monoclinic Al2CuLiS2Se2 (C2, No. 5), m/n superlattice, m = 1, n = 1; r2SCAN (remark: doubtful); directionally averaged hole effective mass (harmonic mean): 1.334 m₀
rhombohedral V-Cr-Sn compound V3Cr3Sn2 (R32, No. 155), m/n superlattice, m = 1, n = 1; rVV10; density of electronic states g(E) within roughly 0.4 eV on either side of the Fermi level: 0.754 states/eV per atom